First-principles data

Ag substituting for Pt (next to 12 Pt) in Pt7Pd (Fm-3m) (1 in 28) was studied in DFT-r2SCAN, where its lattice parameter along the a axis equals 7.876 angstrom, its average distance from the dopant site to its 12 nearest neighbors equals 2.791 angstrom and its relative change in volume per atom equals 0.319 %.
Within DFT-PBEsol, a substitutional copper impurity at the cobalt site (CuCo) in Fe5Co (P4/mmm) (substituted fraction x = 1/4) is found to have a lattice parameter along the a axis of 2.800 angstrom, a c of 8.421 angstrom, an average distance from the dopant site to its 8 nearest neighbors of 2.439 angstrom and a relative change in volume per atom of 0.075 %.
ZrPd3 (I4/mmm) was studied in DFT-r2SCAN, where its lattice parameter along the a axis equals 4.001 angstrom, its c equals 8.076 angstrom, its density equals 10.55 g/cm3, its mean NN distance equals 2.829 angstrom and its shortest interatomic contact equals 2.829 angstrom.
Within DFT-r2SCAN, Ta substituting for Nb in Ti2NbZn (P4/mmm) (1 in 8) is found to have a lattice parameter along the a axis of 4.057 angstrom, a c of 3.950 angstrom, an average distance from the dopant site to its 12 nearest neighbors of 2.840 angstrom and a relative change in volume per atom of -0.034 %.